We ran r²SCAN+rVV10 on cubic ScCuIn [F-43m, cubic] and found that its calculated bandgap is 0.00 eV.
When tetragonal SrGeSSe [P4/mmm, tetragonal] is calculated with MS2, the calculated bandgap is 0.72 eV.
When cubic aluminium arsenate (AlAsO$_{4}$) [F-43m, cubic] is calculated with PBEsol+U, the CBM effective mass is 0.51 m_e.
When BaMgOPo [P63mc] (+2% biaxial strain in the (0001) plane) is calculated with DFT-HSE06, the calculated E$_{g}$^dir is 2.600 eV, the energy relative to the unstrained structure is 5.800 meV/atom and the average in-plane normal stress (+ tensile, − compressive) is 1.602 GPa.